Computed values

MgBeO2 (1 0 3) surface (I-42d); r2SCAN; surface energy 1.6 J/m^2
Nb3GaSi5 (30-32) surface (P3121); r2SCAN; surface energy 2.2 J/m^2
MgHf2N3 (10-13) surface (P-3m1); r2SCAN; surface energy 1.6 J/m^2
Ba24HgHf5O36 (P-1), (100) surface; r2SCAN; surface energy 0.7 J/m^2